First-principles data

Compound & System & Theory & Remark & Result \\
\hline
wurtzite-type Al$_{0.83}$Sc$_{0.17}$N with gadolinium substituted on 12.5% of the cation sites & no applied stress, one quasirandom Al$_{34}$Sc$_8$Gd$_6$N$_{48}$ supercell, single-domain homogeneous reversal by way of the h-BN-type structure & r2SCAN+rVV10 & - & spontaneous polarization P$_s$ (half the switched charge along c) 111.6 μC/cm²; average displacement of the anions with respect to the cations 1.099 angstrom; mean effective charge of an anion over its switching displacement -3.00 e \\
wurtzite-type AlN with boron substituted on 25% of the cation sites & no applied stress, one quasirandom Al$_{36}$B$_{12}$N$_{48}$ supercell, single-domain homogeneous reversal by way of the h-BN-type structure & PBEsol & - & spontaneous polarization P$_s$ (half the switched charge along c) 144.1 μC/cm² \\
wurtzite AlN co-doped with Zn on 8.33% of cation sites and O on 8.33% of anion sites & no applied stress, one quasirandom Al$_{44}$Zn$_4$N$_{44}$O$_4$ supercell, single-domain homogeneous reversal by way of the h-BN-type structure & LDA & - & spontaneous polarization P$_s$ (half the switched charge along c) 132.4 μC/cm² \\
Pca2₁ Hf$_{0.5}$Zr$_{0.5}$O$_2$ & film orientation (001), biaxial strain -2%, one Hf$_{16}$Zr$_{16}$O$_{64}$ SQS, switching path: uniform, via Pbcm, oxygen through the cation planes & LDA & not checked against measurements & spontaneous polarization P$_s$ (half the switched charge along c) 66.3 μC/cm² \\
wurtzite Al0.75Sc0.25N with Ga on 16.7% of the cation sites & (0001) film at +1% biaxial strain, one quasi-random Al28Sc12Ga8N48 cell, uniform polarization reversal through the layered hexagonal structure & r2SCAN & - & spontaneous polarization P$_s$ (half the switched charge along c) 113.7 μC/cm² \\
wurtzite-type AlN with scandium substituted on 25% of the cation sites & biaxially strained (+1%) (0001) film, single Al$_{36}$Sc$_{12}$N$_{48}$ SQS, coherent polarization reversal through the layered hexagonal phase & r2SCAN+rVV10 & - & spontaneous polarization P$_s$ (half the switched charge along c) 110.6 μC/cm²; average displacement of the anions with respect to the cations 1.029 angstrom; mean effective charge of an anion over its switching displacement -3.04 e \\
wurtzite AlN with Sc on 16.7% of the cation sites & (0001) film at -1% biaxial strain, one quasi-random Al40Sc8N48 cell, uniform polarization reversal through the layered hexagonal structure & PBEsol & - & spontaneous polarization P$_s$ (half the switched charge along c) 128.0 μC/cm² \\
wurtzite AlN with compensating vacancies on 4.17% of the cation sites and compensating vacancies on 4.17% of the N sites & stress-free, Al46N46 cell, uniform polarization reversal through the layered hexagonal structure & r2SCAN+rVV10 & - & spontaneous polarization P$_s$ (half the switched charge along c) 116.1 μC/cm²; average displacement of the anions with respect to the cations 1.067 angstrom; mean effective charge of an anion over its switching displacement -2.98 e \\
wurtzite Al0.67Sc0.33N with Ga on 8.33% of the cation sites & stress-free, one quasi-random Al28Sc16Ga4N48 cell, uniform polarization reversal through the layered hexagonal structure & r2SCAN+rVV10 & - & spontaneous polarization P$_s$ (half the switched charge along c) 111.6 μC/cm²; average displacement of the anions with respect to the cations 1.070 angstrom; mean effective charge of an anion over its switching displacement -3.02 e \\
wurtzite-type Al$_{0.67}$Sc$_{0.33}$N with boron substituted on 16.7% of the cation sites & biaxially strained (+1%) (0001) film, single Al$_{24}$Sc$_{16}$B$_8$N$_{48}$ SQS, coherent polarization reversal through the layered hexagonal phase & r2SCAN+rVV10 & - & spontaneous polarization P$_s$ (half the switched charge along c) 94.1 μC/cm²; average displacement of the anions with respect to the cations 0.856 angstrom; mean effective charge of an anion over its switching displacement -3.02 e \\
wurtzite-type GaN with scandium substituted on 8.33% of the cation sites & biaxially strained (+3%) (0001) film, single Ga$_{44}$Sc$_4$N$_{48}$ SQS, coherent polarization reversal through the layered hexagonal phase & r2SCAN & - & spontaneous polarization P$_s$ (half the switched charge along c) 118.5 μC/cm² \\
wurtzite-type GaN with boron substituted on 4.17% of the cation sites & biaxially strained (+3%) (0001) film, single Ga$_{46}$B$_2$N$_{48}$ SQS, coherent polarization reversal through the layered hexagonal phase & PBEsol & - & spontaneous polarization P$_s$ (half the switched charge along c) 125.5 μC/cm² \\
wurtzite-type Ga$_{0.75}$Sc$_{0.25}$N with aluminum substituted on 33.3% of the cation sites & no applied stress, one quasirandom Ga$_{20}$Al$_{16}$Sc$_{12}$N$_{48}$ supercell, single-domain homogeneous reversal by way of the h-BN-type structure & r2SCAN+rVV10 & - & spontaneous polarization P$_s$ (half the switched charge along c) 119.8 μC/cm²; average displacement of the anions with respect to the cations 1.161 angstrom; mean effective charge of an anion over its switching displacement -3.00 e \\
Sc-doped wurtzite GaN with Sc on 50% of cation sites, confined to alternate (0001) planes & unstressed, Ga$_{24}$Sc$_{24}$N$_{48}$ simulation cell, collective (uniform) polarization switching through a layered hexagonal intermediate structure & PBEsol & - & spontaneous polarization P$_s$ (half the switched charge along c) 107.1 μC/cm² \\
wurtzite-type Al$_{0.75}$Sc$_{0.25}$N with boron substituted on 8.33% of the cation sites & biaxially strained (-3%) (0001) film, single Al$_{32}$Sc$_{12}$B$_4$N$_{48}$ SQS, coherent polarization reversal through the layered hexagonal phase & LDA & - & spontaneous polarization P$_s$ (half the switched charge along c) 138.1 μC/cm² \\
polar orthorhombic (Pca21) HfO2 & (111) film at 0% biaxial strain, uniform polarization reversal with the polar and spacer layers swapping roles & r2SCAN & not checked against measurements & spontaneous polarization P$_s$ (half the switched charge along c) 52.1 μC/cm² \\
wurtzite Al0.67Sc0.33N with Y on 8.33% of the cation sites & (0001) film at 0% biaxial strain, one quasi-random Al28Sc16Y4N48 cell, uniform polarization reversal through the layered hexagonal structure & r2SCAN+rVV10 & - & spontaneous polarization P$_s$ (half the switched charge along c) 101.5 μC/cm²; average displacement of the anions with respect to the cations 1.006 angstrom; mean effective charge of an anion over its switching displacement -3.03 e \\
w-GaN:Sc with Sc at 33.3% of cation sites, filling adjacent (0001) cation layers successively & unstressed, Ga$_{32}$Sc$_{16}$N$_{48}$ simulation cell, collective (uniform) polarization switching through a layered hexagonal intermediate structure & PBEsol & - & spontaneous polarization P$_s$ (half the switched charge along c) 120.5 μC/cm² \\
wurtzite-type AlN with boron substituted on 4.17% of the cation sites & biaxially strained (-2%) (0001) film, single Al$_{46}$B$_2$N$_{48}$ SQS, coherent polarization reversal through the layered hexagonal phase & r2SCAN & - & spontaneous polarization P$_s$ (half the switched charge along c) 146.4 μC/cm² \\
wurtzite-type AlN with gadolinium substituted on 16.7% of the cation sites & biaxially strained (-2%) (0001) film, single Al$_{40}$Gd$_8$N$_{48}$ SQS, coherent polarization reversal through the layered hexagonal phase & r2SCAN & - & spontaneous polarization P$_s$ (half the switched charge along c) 131.0 μC/cm² \\
wurtzite Al0.67Sc0.33N with Ga on 16.7% of the cation sites & (0001) film at -1% biaxial strain, one quasi-random Al24Sc16Ga8N48 cell, uniform polarization reversal through the layered hexagonal structure & LDA & - & spontaneous polarization P$_s$ (half the switched charge along c) 119.4 μC/cm² \\
wurtzite Al0.67Sc0.33N with O on 12.5% of the anion sites and compensating vacancies on 4.17% of the cation sites & stress-free, one quasi-random Al30Sc16N42O6 cell, uniform polarization reversal through the layered hexagonal structure & PBEsol & - & spontaneous polarization P$_s$ (half the switched charge along c) 99.0 μC/cm² \\
wurtzite-type Al$_{0.67}$Sc$_{0.33}$N with gadolinium substituted on 16.7% of the cation sites & no applied stress, one quasirandom Al$_{24}$Sc$_{16}$Gd$_8$N$_{48}$ supercell, single-domain homogeneous reversal by way of the h-BN-type structure & LDA & - & spontaneous polarization P$_s$ (half the switched charge along c) 89.7 μC/cm² \\
wurtzite Al$_{0.75}$Sc$_{0.25}$N co-doped with Zn on 8.33% of cation sites and O on 8.33% of anion sites & no applied stress, one quasirandom Al$_{32}$Sc$_{12}$Zn$_4$N$_{44}$O$_4$ supercell, single-domain homogeneous reversal by way of the h-BN-type structure & LDA & - & spontaneous polarization P$_s$ (half the switched charge along c) 113.3 μC/cm² \\